Simulation summary

We ran RPBE//r2SCAN+rVV10 on the reaction O(g) → O(surface) on H-saturated 4H-SiC(0001̄) (one H on each topmost C) after 24.4 O/nm² of adsorption (0.98 nm^2 surface supercell) (remark: r2SCAN+rVV10 missed its lab check on metals; a rebuilt layer, which a real surface needn't reach; on the hexagonally stacked one of this polytype's two terraces) and found that its mean reaction energy (from zero up to this coverage) is -5.73 eV.
We ran r2SCAN+rVV10 on the reaction OH(surface) + HF(g) → F(surface) + H2O(g) on Si(111), with one OH on each top Si atom, after replacing 7.8 OH per nm² by F (1.15 nm² cell) (remark: this method missed its lab check on metals) and found that its mean reaction energy (from zero up to this coverage) is -0.30 eV and its mean reaction energy (from 5.2 per nm² up to this coverage) is -0.27 eV.
When the reaction H(surface) + 1/2 F2(g) → F(surface) + 1/2 H2(g) on Ge(100) 2×1 with both atoms of every dimer bearing one H, and F in place of 6.3 H per nm² (1.28 nm^2 surface supercell) is calculated with RPBE//r2SCAN+rVV10 (remark: r2SCAN+rVV10 missed its lab check on metals), the mean reaction energy (from zero up to this coverage) is -2.90 eV.
When the reaction O(surface) + 1/2 S2(g) → S(surface) + 1/2 O2(g) on rearranged form of bare monoclinic ZrO2(001), after replacing 11.2 O per nm² by S (1.07 nm^2 surface supercell) is calculated with rev-vdW-DF2//r2SCAN+rVV10 (remark: not checked against measurements; a rebuilt layer, which a real surface needn't reach), the mean reaction energy (from zero up to this coverage) is 1.95 eV.
We ran RPBE//r2SCAN+rVV10 on the reaction O(surface) + F2(g) → 2 F(surface) + 1/2 O2(g) on fluorinated anatase TiO₂(101) with 5.2 terminal and 5.2 bridging F per nm², after replacement of 1.7 O per nm² by 2 F each (1.16 nm^2 surface supercell) (remark: not checked against measurements; a rebuilt layer, which a real surface needn't reach) and found that its mean reaction energy (from zero up to this coverage) is -3.74 eV.
When the reaction OH(surface) + HCl(g) → Cl(surface) + H2O(g) on hydroxylated tetragonal SrTiO₃(001) (SrO termination, reconstructed) with Sr-Sr bridging OH and lattice OH, after replacing 3.3 OH per nm² with Cl (1.21 nm^2 surface supercell) is calculated with RPBE//r2SCAN+rVV10 (remark: not checked against measurements), the mean reaction energy (from zero up to this coverage) is -0.90 eV and the mean reaction energy (from 1.7 per nm² up to this coverage) is -0.79 eV.
We ran RPBE//r2SCAN+rVV10 on the reaction OH(surface) + 1/2 Br2(g) → Br(surface) + 1/2 O2(g) + 1/2 H2(g) on rutile SnO₂(110) after hydroxylation to 4.7 terminal and 4.7 bridging OH per nm² and Br exchange of 9.3 OH per nm² (1.29 nm^2 surface supercell) (remark: not checked against measurements; sensitive to the slab's thickness) and found that its mean reaction energy (from zero up to this coverage) is 2.15 eV.
When the reaction 1/2 O2(g) → O(surface) on initially bare Si₀.₅Ge₀.₅(100)-p(2×2) with buckled dimers after adsorption of 1.6 O per nm² (1.23 nm^2 surface supercell) is calculated with HSE06//r2SCAN+rVV10 (remark: r2SCAN+rVV10 missed its lab check on metals; a rebuilt layer, which a real surface needn't reach; one random arrangement of the alloy), the mean reaction energy (from zero up to this coverage) is -3.69 eV and the mean reaction energy (from 0.8 per nm² up to this coverage) is -3.73 eV.
When the reaction S(g) → S(surface) on reconstructed clean C54-TiSi₂(001) after adsorption of 15.3 S per nm² (1.57 nm^2 surface supercell) is calculated with RPBE//r2SCAN+rVV10 (remark: not checked against measurements; a rebuilt layer, which a real surface needn't reach), the mean reaction energy (from zero up to this coverage) is -3.90 eV.
When the reaction OH(surface) + 1/2 F2(g) → F(surface) + 1/2 O2(g) + 1/2 H2(g) on hydroxylated MgO(111) surface (13.1 bridging OH per nm²) after substitution of 6.6 OH per nm² with F (0.92 nm^2 surface supercell) is calculated with HSE06//r2SCAN+rVV10 (remark: not checked against measurements), the mean reaction energy (from zero up to this coverage) is -1.16 eV.
When the reaction O(surface) + H2S(g) → S(surface) + H2O(g) on bixbyite Y₂O₃(111) with 9.3 O nm⁻² substituted by S, starting from the clean surface (1.94 nm^2 surface supercell) is calculated with r2SCAN+rVV10 (remark: not checked against measurements; a rebuilt layer, which a real surface needn't reach), the mean reaction energy (from zero up to this coverage) is 0.17 eV and the mean reaction energy (from 6.2 per nm² up to this coverage) is 0.36 eV.
We ran RPBE//r2SCAN+rVV10 on the reaction O(surface) + Br2(g) → 2 Br(surface) + 1/2 O2(g) on initially bare hexagonal La2O3(0001), after replacing 3.3 O per nm² by 2 Br each (1.20 nm² cell) (remark: not checked against measurements; a rebuilt layer, which a real surface needn't reach) and found that its mean reaction energy (from zero up to this coverage) is -0.94 eV.